- ZnKSF in P6₃mc: r²SCAN shifted to the HSE06 gap direct optical absorption onset E_onset at 1 μm⁻¹ 3.89 eV, computed blueshift of the absorption onset from the bandgap 0.01 eV, direct optical absorption onset E_onset at 10 μm⁻¹ 4.34 eV, 589 nm absorption coefficient due to k-conserving transitions 0.00 per μm, ideal PCE at 0.5 μm absorber thickness (direct transitions only) 0.1 %
- RbPb2YF8 in Pmmm: r²SCAN shifted to the HSE06 gap+SOC direct optical absorption onset E_onset at 1 μm⁻¹ 5.74 eV, computed blueshift of the absorption onset from the bandgap 0.42 eV, direct optical absorption onset E_onset at 10 μm⁻¹ 5.89 eV, 589 nm absorption coefficient due to k-conserving transitions 0.00 per μm, ideal PCE at 0.5 μm absorber thickness (direct transitions only) 0.0 %